DFT results

Formula, Case, Method, Remark, Center-to-ligand d_min(Pt–Br) [Å], Center-to-ligand d_max(Pt–Br) [Å], θ(Br–Pt–Br) [°]
gaseous PtBr2⁺, "doublet, cation of: platinum dibromide", ωB97X-D3(BJ), a ground state's spin is unsure, 2.230, 2.262, 102